Calculations on Y3Sb2S in P-3m1 with LDA (remark: doubtful: it includes the strain energy of another functional's geometry) yield an E_f of -1.51 eV per atom.

With r²SCAN, we obtain for a (100) slab of Sn2Ir2Ba in P4/nmm, No. 129 (4.5 Å film) a DOS within ~0.2 eV of E_F of 0.529 states/eV per atom.

With MS0, we obtain for VW3S7Te in P3m1, No. 156 a DOS within ~0.4 eV of E_F of 0.102 states/eV per atom, a spin polarization P close to the Fermi level of -49.06 % and a max. atomic spin moment m_s of 0.896 μ_B.

Calculations on Ni4Pt3PdFe4Co4 in C2/m, No. 12 with BEEF-vdW (remark: doubtful: it includes the strain energy of another functional's geometry) yield an E_mix (ref. CoFePdNi and CoFePtNi, both P2/m) of -0.295 meV atom⁻¹.

With PBEsol, we obtain for a (11-20) slab of AlSiCN in P3m1, No. 156 (7.7 Å film) a surface energy per unit area of 2.60 J/m².

Calculations on a neutral Cd-on-Te antisite defect (CdTe) (site 2 of 4) in Cd2STe in R3m, No. 160 (48-atom cell) with r²SCAN yield a mean outward NN displacement Δr around the defect of 0.010 Å and a max. displacement of host atoms of 0.194 Å.

Calculations on a (001) slab of Pt8Nb in I4/mmm, No. 139 (3.9 Å film) with PBEsol yield a work function Φ of 5.60 eV.

With HSE12s, we obtain for a (001) slab of IrTaSi in Pnma, No. 62 (3.6 Å film) (remark: doubtful: it includes the strain energy of another functional's geometry) a surface energy per unit area of 3.00 J/m².